First-principles data

[r2SCAN with HSE06 band edges] Sb on ZnSe(110) (remark: this method failed a lab check: a barrier's change between two contacts on one III–V crystal; this method failed a lab check: a barrier's change between two nitrides or other such compounds on Si or Ge): n-type SBH = 1.01 eV, p-type SBH = 1.28 eV; vs experimental value: Sb on ZnSe: Schottky barrier for electrons = 1.34 eV (300 K, n-type, highest reported value)
[r2SCAN] (012)-oriented Mo3Ti surface in Immm: specific surface energy = 3.19 J/m^2
[r2SCAN+rVV10] 3C-Ag (111)/orthorhombic Sn2S3 (101) interface, fit 2 (remark: this method failed a lab check: work of separation): W_sep = 0.412 J/m^2
[r2SCAN with HSE06 band edges] Sr on top of BP (001) (remark: this method failed a lab check: a barrier's change between two contacts on one III–V crystal; this method failed a lab check: a barrier's change between two nitrides or other such compounds on Si or Ge): n-type SBH = 0.814 eV, p-type SBH = 1.13 eV
[PBEsol] Hf2NZn in P63/mmc: volume per atom = 15.3 Å3/atom
[r2SCAN+rVV10] cubic SrTiO3 (110)/monoclinic ZrSe3 (001) interface: W_sep = 0.374 J/m^2, minimum atom–atom distance between film and substrate = 3.35 angstrom, interfacial dipole energy = 0.198 eV
[r2SCAN+rVV10] P-4m2 Ga2AsP(001) [zincblende (100)] on P63mc MgTe(11-20): W_sep = 0.888 J/m^2, minimum atom–atom distance between film and substrate = 2.55 angstrom, interfacial dipole energy = -0.370 eV
[r2SCAN+rVV10] cubic BaSnO3 (100)/cubic InP (100) interface, fit 2: W_sep = 1.48 J/m^2, minimum atom–atom distance between film and substrate = 2.16 angstrom, interfacial dipole energy = -0.238 eV
[r2SCAN+rVV10] I4/mmm Bi2O2Se(103) on C2 BaTi2O5(001): W_sep = 0.804 J/m^2, minimum atom–atom distance between film and substrate = 2.18 angstrom, interfacial dipole energy = 1.05 eV
[r2SCAN+rVV10] body-centered cubic Mo (110)/cubic Ar (111) interface, fit 2: minimum atom–atom distance between film and substrate = 3.94 angstrom, interfacial dipole energy = 0.394 eV
[r2SCAN with HSE06 band edges] RuY–Al2O3 interface (remark: a learned potential made the glass; doubtful): p-type SBH = 5.07 eV
[r2SCAN+rVV10] rhombohedral LiPb (11-20)/L-Mg2NF (001) interface: minimum atom–atom distance between film and substrate = 2.05 angstrom, interfacial dipole energy = 1.00 eV
[r2SCAN+rVV10] orthorhombic InSbS3 (001)/monoclinic In6S7 (001) interface: W_sep = 0.491 J/m^2, minimum atom–atom distance between film and substrate = 2.90 angstrom, interfacial dipole energy = -0.748 eV
[r2SCAN] Sr3TeO6 in P21/c: mass per unit volume = 5.42 g cm⁻³, decomposition energy ΔEd (compound minus competing phases) = 6 meV per atom, E_coh per atom = 5.02 eV atom⁻¹
[r2SCAN+rVV10 with HSE06 band edges] anosovite-type Ta3N5 (001)/orthorhombic InS (100) heterojunction: ΔEv (Ta3N5 relative to InS) = 0.250 eV, ΔEc (Ta3N5 relative to InS) = 0.598 eV
[r2SCAN+rVV10] hexagonal LaCu2 (10-10)/cubic InP (110) interface (remark: this method failed a lab check: work of separation): W_sep = 2.08 J/m^2
[r2SCAN+rVV10 with HSE06 band edges] monolayer arsenene on Mg(0001) (remark: this method failed a lab check: a barrier's change between two contacts, against spectra): n-type SBH = 0.559 eV, p-type SBH = 1.55 eV
[r2SCAN] amorphous Al0.8Tb0.2O0.91N0.39 on 4H-SiC (remark: a learned potential made the glass): gate dielectric density = 4.34 g cm⁻³, optical dielectric constant of the insulator = 3.51
[r2SCAN+rVV10 with HSE06 band edges] orthorhombic Ca2SiO4 (010)/orthorhombic MgGeN2 (010) heterojunction, fit 2: ΔEv (Ca2SiO4 relative to MgGeN2) = -0.0922 eV, ΔEc (Ca2SiO4 relative to MgGeN2) = 1.67 eV
[r2SCAN+rVV10] monoclinic CuNbO3 (110)/tetragonal HgCdTe2 (001) [zincblende (100)] interface: W_sep = 0.527 J/m^2, minimum atom–atom distance between film and substrate = 2.59 angstrom, interfacial dipole energy = 0.644 eV
[r2SCAN+rVV10] hexagonal TaB2 (10-11)/α-Ge3N4 (10-10) interface (remark: this method failed a lab check: work of separation): W_sep = 2.24 J/m^2
[r2SCAN+rVV10] bct In (110)/tetragonal Mo2N (001) interface: W_sep = 2.13 J/m^2, minimum atom–atom distance between film and substrate = 2.59 angstrom, contact potential difference Φ(In) − Φ(Mo2N) = 0.342 eV
[r2SCAN+rVV10 with HSE06 band edges] Fm-3m Cu(100) on F-43m ZnS(100) (remark: this method failed a lab check: a barrier's change between two metals on one substrate): n-type SBH = 1.95 eV, p-type SBH = 1.46 eV; vs experimental value: Cu on ZnS: Schottky barrier for electrons = 1.75 eV (300 K, vacuum cleaved, photoresponse)
[r2SCAN+rVV10 with HSE06 band edges] Fm-3m CaO(100) on Pna21 MgSiN2(100): ΔEv (CaO relative to MgSiN2) = -1.16 eV, ΔEc (CaO relative to MgSiN2) = -1.44 eV